{"compound": "wurtzite AlN", "space_group": "P63mc", "system": "C on N's site next to Ge on Al's site, in its lowest form at each charge", "method": "DD-r²SCAN", "remark": "not checked against measurements", "relaxation volume (charge +1, Fermi level at the valence band top) [Å³]": 4.2, "relaxation volume (charge +1, Fermi level at the conduction band bottom) [Å³]": 11.2, "slope of the formation energy with tensile biaxial strain in the (001) plane (charge +1, Fermi level at the valence band top) [meV/%]": -26, "slope of the formation energy with tensile strain under uniaxial stress along [100] (charge +1, Fermi level at the valence band top, minimum over orientations) [meV/%]": -12, "slope of the formation energy with tensile strain under uniaxial stress along [100] (charge +1, Fermi level at the valence band top, maximum over orientations) [meV/%]": -8}
{"compound": "initially clean amorphous HfO2 after adsorption of 7.5 HCl/nm²", "system": "removal of one surface atom as HfCl4(g), 1.20 nm² cell", "method": "RPBE//r²SCAN+rVV10", "remark": "not checked against measurements; a rebuilt layer, which a real surface needn't reach; an upper bound; one patch of a glass that a learned potential made", "removal energy (at the easiest site found, with any ligands taken from the surface) [eV]": -1.02}
{"compound": "gaseous CrBr", "system": "name: chromium monobromide", "method": "ωB97M-V//ωB97X-D3(BJ)", "Cr 3d share of the orbital emptied by vertical ionization [%]": 55, "Cr 4s share of the orbital emptied by vertical ionization [%]": 35, "Br 4p share of the orbital emptied by vertical ionization [%]": 7, "root-mean-square radius of the orbital emptied by vertical ionization [Å]": 1.4}
{"compound": "vitreous InGaZnO4", "system": "one H2O molecule, at one cell's lowest site, centred 2.07 Å from the nearest atom of the undisturbed glass, closest contact H to O 1.62 Å, at rest", "method": "r²SCAN+rVV10", "remark": "a learned potential made the glass; for the intact gas, which may also react with the glass", "Bader charge of the molecule [e]": 0.00, "longest bond length in the molecule [Å]": 1.014, "largest displacement of an atom of the glass [Å]": 0.34, "strain energy of the glass [eV]": 0.46}
{"compound": "the reaction Al(C2H5)(acac)* → Al(acac)* + C2H5* on Al/Sc-terminated Al3Sc(111)", "system": "acac: acetylacetonate", "method": "harmonic transition-state theory on rev-vdW-DF2", "remark": "this method missed its lab check on barriers", "log10 of the forward rate constant in s⁻¹ (200 °C)": 2.8, "log10 of the forward rate constant in s⁻¹ (300 °C)": 4.7, "log10 of the forward rate constant in s⁻¹ (400 °C)": 5.9, "log10 of the backward rate constant in s⁻¹ (300 °C, per site at unit coverages)": 7.5}
{"compound": "homogeneous gas-phase silylation step In(CH3)3 + Si2H6 → In(SiH3)(CH3)2 + SiH3CH3", "method": "PW6B95-D3(BJ)//ωB97X-D3(BJ)", "remark": "not checked against measurements", "reaction enthalpy at 298 K [kJ/mol]": -46.3}
{"compound": "reaction MnI(CO)5(g) + e⁻ → MnI(CO)4⁻(g) + CO⁺(g) + e⁻", "method": "ωB97M-V//ωB97X-D3(BJ)", "remark": "not checked against measurements", "thermochemical threshold energy at 0 K [eV]": 13.13}
{"compound": "CH2CHC(O)CHCCC* + O* → CH2CC(O)CHCCC* + OH* on Ir(211)", "method": "harmonic transition-state theory on RPBE//rev-vdW-DF2", "remark": "the barrier may be far too high, as the path may not begin at the reactant's lowest pose", "log10 of the forward rate constant in s⁻¹ (200 °C, per site at unit coverages)": -6.4, "log10 of the forward rate constant in s⁻¹ (300 °C, per site at unit coverages)": -2.8, "log10 of the forward rate constant in s⁻¹ (400 °C, per site at unit coverages)": -0.3, "log10 of the backward rate constant in s⁻¹ (300 °C, per site at unit coverages)": -2.4}
{"compound": "non-crystalline In–Ga–Zn oxide with [In]:[Ga]:[Zn] = 1:2:1", "system": "O atom (neighbours Ga at 1.94 Å (which has 5 O), Ga at 1.97 Å (3 O), Zn at 1.99 Å (4 O), Zn at 2.15 Å (5 O); 2.97 Å from the defect) at an O vacancy (charge +1; the missing O was bonded to 1 In and 2 Ga; nearest metals Ga at 1.7 Å, In at 2.0 Å, Ga at 2.4 Å, Zn at 2.7 Å and Ga at 3.6 Å)", "method": "HSE06 on r²SCAN geometries", "remark": "not checked against measurements; a learned potential made the glass; this form is never the stable one in HSE06", "isotropic ¹⁷O hyperfine coupling [MHz]": -33.5, "principal ¹⁷O hyperfine value (smallest in size) [MHz]": -23.8, "principal ¹⁷O hyperfine value (middle in size) [MHz]": -24.0, "principal ¹⁷O hyperfine value (largest in size) [MHz]": -52.6}
{"compound": "H-transfer step from adsorbed CH3CH2C to the Ni(111) surface, CH3CH2C* → CH3CHC* + H*", "method": "rev-vdW-DF2", "remark": "not checked against measurements", "reaction energy (each species adsorbed separately) [eV]": 0.11}
{"compound": "isolated neutral V–Cr diatomic system", "system": "lowest electronic state found, relative to the separate atoms", "method": "scalar-relativistic CCSD(T)", "remark": "not checked against measurements", "interaction energy (0.25 Å apart) [eV]": 6381.2, "interaction energy (0.3 Å apart) [eV]": 4087.8, "interaction energy (0.35 Å apart) [eV]": 2734.4, "interaction energy (0.4 Å apart) [eV]": 1911.4, "interaction energy (0.45 Å apart) [eV]": 1390.5, "interaction energy (0.5 Å apart) [eV]": 1030.9}
{"compound": "H_i near the Al2O3/Al0.25Ga0.75N(0001) interface", "system": "3.8 Å into the amorphous Al2O3 from interface 1, the Ga face, (0001), of Al0.25Ga0.75N against Al2O3, bonded to 1 O at charge +1, bonded to 2 Al at charge -1, Fermi level at the VBM of Al0.25Ga0.75N, against H2 molecules", "method": "DFT (r2SCAN)", "remark": "one site in one model; not checked against measurements", "formation energy (charge 0) [eV]": 2.19, "formation energy (charge -1) [eV]": 3.13}
{"compound": "cubic Al (aluminum)", "space_group": "Fm-3m, cubic", "system": "under a constant hydrostatic pressure of 4 GPa, in tension along [100], other stresses relaxed, stress and strain counted from the hydrostatic state", "method": "DFT (r2SCAN)", "remark": "past the first instability in r2SCAN", "strain enthalpy (at 20% tensile strain) [meV/atom]": 169.7, "strain enthalpy (at 22.5% tensile strain) [meV/atom]": 206.5, "strain enthalpy (at 25% tensile strain) [meV/atom]": 245.3, "strain enthalpy (at 27.5% tensile strain) [meV/atom]": 285.7, "strain enthalpy (at 30% tensile strain) [meV/atom]": 327.0, "strain enthalpy (at 32.5% tensile strain) [meV/atom]": 368.8}
{"compound": "oxygen-vacancy–hydrogen complex near the interface of an amorphous HfO2 film on amorphous In2O3", "system": "0.6 Å into the amorphous In2O3 from interface 1", "method": "DFT (r2SCAN)", "remark": "one site in one model; a metastable level in HSE06; the glass itself may hold the carrier; the passivant doesn't stay bonded at the defect; the same calculation in HSE06 missed its lab check", "transition level above valence band of amorphous In2O3 (+2/+1) [eV]": 0.85}
{"compound": "the gas-phase reaction AlH2(NMe2) → AlH3 + MeN=CH2", "method": "ωB97M(2)//PBE0-D3(BJ)", "remark": "not checked against measurements; the saddle lies below the separated products", "activation enthalpy at 298 K (one step) [kJ/mol]": 164.9}
{"compound": "aqueous cleavage of the Ga-N bond of [Ga(OH)3-NH2]⁻ (a cluster model of GaN in an alkali) by H2O2 (keeping its O-O bond)", "system": "3 further explicit waters, etchant at 1 mol/L, a path on which the metal first binds the new group", "method": "ωB97M-V/SMD//B3LYP-D4", "remark": "this method missed its lab check; includes the metal's uptake of water; the metal may hold too few waters", "electronic energy of the reactant complex relative to the separated reactants [kJ/mol]": -104.1, "electronic energy of the first transition state relative to the separated reactants (Ga-O forms) [kJ/mol]": -73.7, "electronic energy of the intermediate relative to the separated reactants (with the bond whole and a new group other than water on the metal) [kJ/mol]": -112.9, "electronic energy of the second transition state relative to the separated reactants (Ga-N breaks) [kJ/mol]": -85.3, "electronic energy of the product complex relative to the separated reactants [kJ/mol]": -103.0}